Calculated properties

otherwise unpassivated Si(001)-(2×1), reaction SiH2CH3* → SiH2* + CH3* (decomposition of an adsorbed fragment; the group's CH3 moves to a surface Si atom that is bonded to its site, and its Si atom bonds to a surface Si atom that is bonded to its site) at neighbouring atoms of two dimers in one row (Si-SiH2CH3 and Si-H), surface cell area 2.36 nm² by r2SCAN+rVV10 (remark: not checked against measurements; a bare dimer is flat rather than buckled in some state) -> reaction energy ΔE -0.17 eV, energy of reaction to the product, lowest-energy site found -0.93 eV
CH<sub>3</sub>CH<sub>2</sub>CH<sub>2</sub>C* → CH<sub>3</sub>CH<sub>2</sub>CHC* + H* on Rh(211) by rev-vdW-DF2 (remark: not checked against measurements) -> Δ<sub>r</sub>E for separately adsorbed species -0.13 eV